hexagonal Lu (space group P63/mmc), biaxially strained by +2% in the (11-20) plane | r2SCAN | wavenumber of the lowest-lying optical phonon at the Brillouin zone centre (negative if imaginary) 64.94 cm⁻¹ | λ 0.687 | electronic mean free path at room temperature 2.124 nm; vs expt.: unstrained Lu (P63/mmc): electron–phonon coupling constant = 0.31
monoclinic titanium carbide Ti3C2 (space group C2/m) | optB86b-vdW | calculated bandgap energy 0.00 eV
NbIr2 (space group I41/amd) | HSE12s | density of states N(E) averaged over approximately EF ± 0.4 eV 0.974 states/eV per atom
V2AlC MAX phase (space group P63/mmc), -1.5% biaxial strain in the (11-20) plane, other dimensions held | HSE06 | density of states N(E) averaged over approximately EF ± 0.2 eV 0.397 states/eV per atom | strain-induced change in total energy 8.174 meV per atom | half-trace of the in-plane stress tensor (compression negative) -7.804 GPa
rhombohedral potassium magnesium antimonide KMg4Sb3 (space group R-3m) | PBEsol | Debye temperature from elastic constants 248.3 K
orthorhombic lithium silver fluoride Li2AgF3 (space group Immm) | PET-MAD-S 1.6 (machine-learned potential) (remark: without LO-TO splitting) | top zone-centre optical mode 430 cm⁻¹
orthorhombic Cd3HgSeTe3 (space group Amm2) | PBEsol | formation energy per atom -0.24 eV atom⁻¹
monoclinic Cd3PBrI2 (space group Pm), uniaxially strained by -0.75% along [010] | r2SCAN | volume per atom 35.4 A^3/atom
orthorhombic MgCdSeTe (space group I212121) | PBEsol | shear sound speed (polycrystalline) 1.702 km s⁻¹ | Debye temperature from elastic constants 183.0 K
Cd6SeS3Te2 (space group C2), +3.6% shear strain between [100] and [010] | Stillinger-Weber (force field) (remark: without LO-TO splitting) | top zone-centre optical mode 366 cm⁻¹
Sc2InGaN4 (space group C2/m) | r2SCAN+SOC | formation energy per atom -1.07 eV atom⁻¹
monoclinic ordered HfS1.25Se0.75 (space group Pm) | rVV10 | wavenumber of the lowest-lying optical phonon at the Brillouin zone centre (negative if imaginary) 21.66 cm⁻¹
RbAuICl (space group R3m) | PBEsol | conduction-band effective mass 0.60 mₑ
orthorhombic silver scandium fluoride Ag2ScF5 (space group Immm) | PET-MAD-S 1.6 (machine-learned potential) | formation energy per atom -2.72 eV atom⁻¹
Y2ScAl6 (space group P6/mmm), on the lattice of Y2ScGa6 | LAK (remark: doubtful) | density of states N(E) averaged over approximately EF ± 0.2 eV 0.503 states/eV per atom
monoclinic ordered GaP0.5Sb0.5 (space group C2/m) | HSE12s | calculated bandgap energy 0.00 eV
hcp Ag, shear strain of +4.5% between the [0001] and [11-20] directions | r2SCAN (remark: without LO-TO splitting) | top zone-centre optical mode 163 cm⁻¹
rhombohedral CsClF6 (space group R-3m), uniaxially strained by +2% along [11-20] | HSE06 | calculated minimum vertical band gap 4.742 eV
trigonal ordered In0.75Al0.25P (space group P3m1) | SCAN+rVV10 | volume per atom 24.1 A^3/atom
Pt2InSn (space group P4/mmm) | PBEsol | in-plane ρ0 × λ (⊥ c) 10.65 10⁻¹⁶ Ω m² | c-axis resistivity–mean free path product 10.59 10⁻¹⁶ Ω m²
rhombohedral KAlC2O6 (space group R-3) | PBEsol | B0 65 GPa
hexagonal Cr-Sn compound CrSn2 (space group P6222) | PBEsol (remark: not the ground state) | C13 32.73 GPa | C33 130.6 GPa | C44 27.17 GPa | maximum spin magnetic moment on a single atom 2.760 μ_B | Voigt-Reuss-Hill Poisson ratio ν_VRH 0.285 | polycrystalline longitudinal sound velocity 3.641 km s⁻¹
InAlBP3 (space group Pmn21) | r2SCAN | polycrystalline longitudinal sound velocity 6.821 km s⁻¹ | shear sound speed (polycrystalline) 3.961 km s⁻¹ | Debye temperature from elastic constants 493.3 K
orthorhombic AgC2N3 (space group Pnma), biaxially strained by +1% in the (001) plane | B1WC | calculated bandgap energy 4.90 eV